Simulation summary

crystal; space group; case; functional; remark; result
AlNb₄B; P4/mcc; neutral B on the Al site (B_Al), 24-atom cell, μ_i = μ_i(pure element); DFT (LDA); doubtful: it includes the strain energy of another functional's geometry; E_f 0.75 eV
Ga₃AuSc₄; P4/mmm; (110) face, 7.1 Å slab; hybrid DFT (HSE06); doubtful; DOS near E_F (about ±0.2 eV) 0.626 states/eV per atom
TaMgGe; P4/nmm; (001) face, 14.0 Å slab; DFT (r2SCAN); -; vacuum work function 3.93 eV
GaIn₅P₅As; Cm; -; DFT (r2SCAN); -; "cell parameter a 15.38 Å; unit-cell edge length b 4.131 Å; unit-cell edge length c 9.887 Å"
NiCo₃Rh₂; P3m1; (112̄0) face, 5.1 Å slab; SevenNet-0 (machine-learned potential); -; E_surf 2.14 J m⁻²
AlInSc₄N₆; P3m1; -; DD-RSH-CAM; -; "calculated largest gap near E_F 1.940 eV; calculated E_gap (HOMO-LUMO) 1.940 eV"
AgBa₂O₄; I4/mmm; (001) face, 19.3 Å slab; DFT (r2SCAN); -; vacuum work function 3.53 eV
RbH3O2; Cmc21; K substituting for Rb, 1 in 6; DFT (r2SCAN); -; substitutional energy 0.00 eV
Al₄CuNiCo₂; Amm2; neutral N interstitial (Nᵢ), calculated in a cell of 32 atoms; hybrid DFT (HSE06); -; DOS near E_F (about ±0.4 eV) 0.297 states/eV per atom
NbRb₃Se₃Te; R3m; neutral native Nb interstitial (Nbᵢ), calculated in a cell of 32 atoms; MVS; -; "total spin magnetic moment of the cell 1 Bohr magnetons; largest atomic spin magnetic moment 1.097 Bohr magnetons"
NiSi₂; -; film with its surfaces parallel to the (311) planes, ≈15-Å-thick layer; DFT (PBEsol); -; vacuum work function 4.94 eV
Pt₅S₄Se₅Te; P3m1; neutral Se on the S site (Se_S) (site 2 of 4), 45-atom cell, μ_i = μ_i(pure element); rVV10; -; E_f 0.11 eV
Ti2Ta2Co4Al5Ni3; Cm; -; DFT (PBEsol); -; "mean bond length at the Al site for 12-fold coordination 2.702 Å; mean bond length at the Ni site for 12-fold coordination 2.651 Å"
KIBr₂; R3̄m; -; DFT (PBEsol); -; formation energy per atom -1.09 eV/atom
Ta12MoW5; P-1; close pair; HSE03; -; DOS near E_F (about ±0.4 eV) 0.845 states/eV per atom
Ba3W2O9; R-3c; Zn substituting for W, 1 in 4; DFT (r2SCAN); -; "cell parameter a 10.25 Å; unit-cell edge length c 13.73 Å; average distance from the impurity site to the 3 nearest atoms 1.935 Å; relative change in volume per atom -0.161 %"